Relaxed structures from a DFT study of cleavage through a sheet of interstitial F in the (0001) plane of Co (P63/mmc); 4.78 F per nm² or 1 per 4 primitive cells of the plane, neutral cell, cut between atomic planes 1.98 Å apart

They can include metastable forms, forms that only their symmetry keeps from distorting, and reference structures, such as a clean host or a free molecule. Many lattices were held, and may come from another functional. Learned potentials proposed many of the starting structures, and made any amorphous part.

A slab (32 Co and 1 F atoms, net moment 52.3 μB), relaxed in PBEsol with the first 8 atoms held:
33
Lattice="4.9146 0 0 2.4573 4.2562 0 0 0 26.4" pbc="T T F"
Co 1.229 0.71 12.203
Co 3.687 0.71 12.203
Co 2.458 2.838 12.203
Co 4.915 2.838 12.203
Co 2.458 1.419 14.188
Co 4.915 1.419 14.188
Co 3.687 3.547 14.188
Co 6.144 3.547 14.188
Co 2.458 1.419 6.292
Co 4.915 1.419 6.292
Co 3.687 3.547 6.292
Co 6.144 3.547 6.292
Co 1.229 0.709 8.221
Co 3.687 0.71 8.221
Co 2.458 2.838 8.221
Co 4.915 2.838 8.221
Co 2.458 1.419 10.234
Co 4.915 1.419 10.234
Co 3.687 3.547 10.236
Co 6.144 3.547 10.234
Co 1.229 0.708 16.157
Co 3.687 0.71 16.155
Co 2.46 2.839 16.157
Co 4.913 2.839 16.157
Co 2.452 1.422 18.162
Co 4.921 1.422 18.162
Co 3.687 3.547 18.157
Co 6.144 3.541 18.162
Co 3.687 0.71 20.035
Co 1.229 0.694 20.123
Co 2.472 2.846 20.123
Co 4.902 2.846 20.123
F 1.229 2.129 21.582

A slab (32 Co and 1 F atoms, net moment 52.4 μB), relaxed in PBEsol with the first 8 atoms held:
33
Lattice="4.9146 0 0 2.4573 4.2562 0 0 0 26.4" pbc="T T F"
Co 1.229 0.71 12.203
Co 3.686 0.71 12.203
Co 2.458 2.838 12.203
Co 4.915 2.838 12.203
Co 2.458 1.419 14.188
Co 4.915 1.419 14.188
Co 3.686 3.547 14.188
Co 6.144 3.547 14.188
Co 2.454 1.421 6.293
Co 4.911 1.421 6.291
Co 3.682 3.549 6.293
Co 6.14 3.549 6.292
Co 1.226 0.712 8.221
Co 3.682 0.712 8.221
Co 2.454 2.84 8.221
Co 4.911 2.84 8.221
Co 2.456 1.419 10.235
Co 4.913 1.42 10.236
Co 3.686 3.548 10.235
Co 6.142 3.548 10.235
Co 1.228 0.71 16.155
Co 3.69 0.71 16.155
Co 2.459 2.837 16.161
Co 4.916 2.834 16.155
Co 2.459 1.41 18.166
Co 4.917 1.418 18.163
Co 3.695 3.55 18.166
Co 6.139 3.55 18.166
Co 2.46 2.836 20.043
Co 1.264 0.69 20.126
Co 3.656 0.689 20.126
Co 4.917 2.874 20.126
F 4.916 1.418 21.546

A periodic cell of the crystal with a sheet of the guest (32 Co and 1 F atoms, net moment 51.9 μB), relaxed in PBEsol with its height free:
33
Lattice="4.9146 0 0 2.4573 4.2562 0 0 0 16.6195" pbc="T T T"
Co 6.218 3.59 1.008
Co 4.938 1.449 1.302
Co 3.725 3.551 1.302
Co 2.512 1.45 1.556
Co 1.272 0.734 3.339
Co 3.774 0.725 3.316
Co 2.515 2.905 3.316
Co 5.003 2.888 3.255
Co 2.534 1.463 5.294
Co 4.984 1.473 5.29
Co 3.768 3.579 5.29
Co 6.209 3.584 5.311
Co 1.304 0.752 7.272
Co 3.766 0.754 7.281
Co 2.537 2.883 7.281
Co 4.99 2.881 7.276
Co 2.532 1.461 9.263
Co 5.011 1.473 9.26
Co 3.782 3.602 9.26
Co 6.217 3.589 9.269
Co 3.804 0.778 11.207
Co 2.576 2.905 11.207
Co 1.292 0.745 11.291
Co 4.972 2.87 11.285
Co 2.579 1.488 13.089
Co 6.253 3.61 13.067
Co 5.038 1.482 13.493
Co 3.803 3.621 13.493
Co 3.325 0.409 15.039
Co 2.017 2.675 15.039
Co 4.543 2.622 15.732
Co 0.535 0.308 15.785
F 2.187 1.262 16.299

A periodic cell of the crystal with a sheet of the guest (Co32F, net moment 51.1 μB), relaxed in PBEsol with its height free:
{"group": "P3m1", "cell": {"a": 4.915, "c": 16.341}, "sites": [["Co", "1a", 0, 0, 0.0635], ["Co", "1a", 0, 0, 0.3181], ["Co", "1a", 0, 0, 0.5607], ["Co", "1a", 0, 0, 0.8001], ["Co", "1c", "2/3", "1/3", 0.1993], ["Co", "1c", "2/3", "1/3", 0.4388], ["Co", "1c", "2/3", "1/3", 0.6814], ["Co", "1c", "2/3", "1/3", 0.9361], ["Co", "3d", 0.0016, 0.5008, 0.3179], ["Co", "3d", 0.1542, 0.3085, 0.9208], ["Co", "3d", 0.1649, 0.3299, 0.195], ["Co", "3d", 0.1665, 0.333, 0.439], ["Co", "3d", 0.1675, 0.335, 0.6816], ["Co", "3d", 0.5002, 0.0004, 0.5605], ["Co", "3d", 0.5018, 0.0035, 0.8045], ["Co", "3d", 0.5123, 0.0246, 0.0787], ["F", "1b", "1/3", "2/3", 0.9996]]}
